[vdW-DF-cx] BaLaPd2As2 (space group P-3m1), neutral vacancy on the Ba sublattice (VBa), 24 atoms/cell: density of states within about 0.4 eV of the Fermi level = 0.658 states/eV per atom
[r2SCAN+D3(BJ)-ATM] HfZr12Al3 (space group P4/mmm), neutral Hf-on-Al antisite (HfAl) (site 1 of 2), 32 atoms/cell: density of states within about 0.4 eV of the Fermi level = 1.037 states/eV per atom
[r2SCAN+SOC] RuNi3Si4 (space group R3), Bi dopant on a Si site (BiSi) (next to 6 Ni, 1 Ru and 6 Si), substitution level 1/16: density of states within about 0.4 eV of the Fermi level = 0.323 states/eV per atom
[HSE06] Mg10LaPd2 (space group P-1), neutral vacancy on the Pd sublattice (VPd), 26 atoms/cell: density of states within about 0.4 eV of the Fermi level = 0.469 states/eV per atom